Calculated properties

Task: estimate the r2SCAN+rVV10 result for RbMnTiSe₃ (rubidium manganese titanium selenide) (P2₁/m, monoclinic).
Answer: E above hull 37 meV/atom, E_coh 4.17 eV/atom and density ρ 4.70 g/cc

Task: estimate the DFT (r2SCAN) result for MnCoRhAl intermetallic (F-43m, cubic).
Answer: largest sphere-integrated spin magnetic moment 3.65 μ_B

Task: estimate the DFT (r2SCAN) result for La₄AgGa₂ intermetallic (R-3m, rhombohedral).
Answer: DOS at EF 1.00 per eV per atom

Q: What does r2SCAN+U give for Ca₂BiCrO₆ (calcium bismuth chromium oxide) (Cmc2₁, orthorhombic)?
A: The electron mass parallel to the c-axis is 8.4 mₑ, the electron effective mass along b is 15 mₑ and the electron effective mass along a is 43 mₑ.

Task: estimate the DFT (r2SCAN) result for CaLaNi2Ga4 (Amm2).
Answer: 4s orbital population per Ga atom (occupied states) 1.2, centre of gravity of the occupied Ga 4s states with respect to the Fermi energy -6.42 eV, 4p orbital population per Ga atom (occupied states) 2.3 and centre of gravity of the occupied Ga 4p states with respect to the Fermi energy -2.79 eV

Q: What does DFT (r2SCAN) give for LaRhPd4 (Cmmm)?
A: The ε2^inter(0.5 eV) is 62, the ε2^inter(0.75 eV) is 36, the ε2^inter(1 eV) is 32, the ε2^inter(1.25 eV) is 35, the ε2^inter(1.5 eV) is 28 and the ε2^inter(2 eV) is 21.

Q: What does DFT (r2SCAN) give for TlPO4 (Cmcm)?
A: The 6s orbital population per Tl atom (occupied states) is 0.7, the normalized first moment of the occupied Tl 6s projected density of states about the VBM is -6.31 eV, the 6p orbital population per Tl atom (occupied states) is 0.7, the normalized first moment of the occupied Tl 6p projected density of states about the VBM is -4.51 eV, the 3p orbital population per P atom (occupied states) is 1.1 and the normalized first moment of the occupied P 3p projected density of states about the VBM is -5.01 eV.

Q: What does DFT (r2SCAN) give for Ga₃Pu(BO₃)₄ (C2, monoclinic)?
A: The magnetization M is 0.25 Bohr magnetons per atom.

Task: estimate the r2SCAN+U+rVV10 result for FeGaCl₅ (iron gallium chloride) (C2/c, monoclinic).
Answer: E above hull 20 meV/atom and density ρ 2.85 g/cc

Task: estimate the hybrid DFT (HSE06) result for Cs₃Pb₂PaTe₆ (cesium lead protactinium telluride) (C2/m, monoclinic).
Answer: computed energy gap 1.99 eV

Q: What does r2SCAN+U+rVV10 give for CdMn3I8 (R-3m)?
A: The nearest-neighbour bond length d(Mn–I) is 2.92 Å and the nearest-neighbour bond length d(Cd–I) is 2.98 Å.

Q: What does r2SCAN+U give for CePuCl6 (P-6)?
A: The E_f is -2.59 eV/atom.

Task: estimate the DFT (r2SCAN) result for V₁₂Ga₃Al intermetallic (Pmmm, orthorhombic).
Answer: EFG tensor eigenvalue Vzz for Al 0.61 ×10²¹ V/m², EFG asymmetry parameter η at the Al site 0.44, magnitude of e²qQ/h at the Al site 2.17 MHz and highest-frequency Al NQR line 0.629 MHz

Task: estimate the r2SCAN+U result for CuFeRhO₄ (copper iron rhodium oxide) (C222₁, orthorhombic).
Answer: hole effective mass along b 3.3 mₑ, effective hole mass along the crystallographic c axis 4.3 mₑ and mh* along a 5.4 mₑ

Task: estimate the DFT (r2SCAN) result for AlTa₃(PO₄)₆ (R3, rhombohedral).
Answer: cohesive energy including spin-orbit coupling 6.11 eV/atom

Task: estimate the DFT (r2SCAN) result for CsCe₂NiS₅ (cesium cerium nickel sulfide) (Immm, orthorhombic).
Answer: magnitude of e²qQ/h at the Ni site 31.3 MHz and highest-frequency Ni NQR line 15.7 MHz